Y4AlBi (F-43m) by DFT (r2SCAN) -> site-resolved magnetic moment (Al) 0.05 μB